Simulation summary

| formula | symmetry | system | functional | remark | result |
|---|---|---|---|---|---|
| cubic W | Im-3m, #229 | Al in solid solution | RPBE on r2SCAN geometries | the same calculation in r2SCAN missed its lab check on differences between solutes | activation energy for vacancy-mediated diffusion at equilibrium, referenced to the most stable site 4.91 eV |
| β-Si3N4(0001) (NH2: 6.0 nm⁻², NH: 6.0 nm⁻²) | - | band of the N-H stretch of hydrogen-bonded NH2 bonded to two Si (the lower in wavenumber of 2 such; one mode per cell) at the reacting site after the step N-H* + MoF6 → N-MoF5* + HF, slab model with a cell area of 1.5 nm² | DFT (PBEsol) | such values missed their lab check in r2SCAN+rVV10; the product may have lower forms | harmonic frequency ω 2593 cm^-1 |
| gaseous PbOCl2 | - | name: dichlorooxolead | PBE0-D3(BJ)//ωB97X-D3(BJ) | not checked against measurements | ionisation energy (vertical) 10.14 eV; adiabatic ionization energy (AIE) 9.78 eV; electron affinity (vertical) 2.53 eV; electron affinity (adiabatic) 4.00 eV |
| gas-phase reaction [Al(SiMe3)3]2 → 2 Al(SiMe3)3 | - | - | a collision-limit estimate on ωB97M(2)//PBE0-D3(BJ) | not checked against measurements; at the collision or kT/h limit | log10 of an upper bound on the high-pressure rate constant in s⁻¹ at 300 °C 13.1 |
| GaN | - | complex formed by substitutional B on the Ga site and substitutional Mg on the Ga site, charge -1, C1 symmetry, atom: the defect's B, with 4 N as neighbours | r2SCAN meta-GGA | - | single-atom spring constant k_max along the stiffest direction with all other atoms clamped 19.0 eV/Å²; on-site force constant along the intermediate principal axis (all other atoms fixed) 14.4 eV/Å²; on-site force constant along the softest direction (all other atoms fixed) 13.7 eV/Å² |
| zincblende AlN with 4.17% of the cations replaced by Mg and 4.17% of the anions by O | - | stress-free, Al46Mg2N46O2 SQS supercell, one configuration | r2SCAN+rVV10 | - | CN_eff(O) 3.8; mean bond distance of O to its bonded neighbours 1.925 Å |
| gaseous TaCl(NMe2)⁺ | - | triplet, cation of: chloro(dimethylamido)tantalum | ωB97X-D3(BJ) | a ground state's spin is unsure | Hirshfeld charge on Ta 0.80 e; Hirshfeld charge on Cl -0.05 e; Hirshfeld (stockholder) charge on the dimethylamido moiety 0.25 e; Hirshfeld spin population on the Ta atom 1.90; Hirshfeld spin population on the Cl atom 0.05; dimethylamido ligand spin population from Hirshfeld analysis 0.05 |
| hydroxylated α-Al2O3(0001), with 15.3 bridging OH per nm² | - | O atom (in C2H6AlO3; bonded to 2 O) of the adsorbed product of the step O-AlMe2* + O3 → O-AlMe(CH2-OOOH)* (earlier: AlMe3 monomer binds at O-H and loses Me as CH4), coverage 0.73 per nm² | HSE06 ΔSCF on r2SCAN+rVV10 geometries | its lab check passed, but had no case like this; the product may have lower forms; less sure, as electrons probably drifted into a level that the hole pulls down | O 1s BE (vs. E_vac of the adsorbate-free surface, one-point calibration to experiment) 538.66 eV; O 1s CLS relative to the substrate component 4.51 eV |